Calculated properties

- Fe7Pt (space group Im-3m): DFT-r2SCAN formation energy -0.12 eV per atom